First-principles data

Formula	Symmetry	observed	Method	Result
Au$_{2}$AsPSe$_{8}$	No. 5	-	PBEsol	lowest optical phonon frequency at Γ (imaginary shown as negative) -36.17 cm-1
wurtzite aluminum arsenide	No. 186	AlAs (zincblende, F-43m): density = 3.76 g/cm³	r2SCAN	lattice parameter a 4.005 Å; length of lattice vector c 6.586 Å; mass per unit volume 3.700 g/cc; nearest-neighbor distance averaged over all atoms 2.456 Å; shortest As nearest-neighbour distance 2.456 Å; maximum first-shell bond length around arsenic 2.466 Å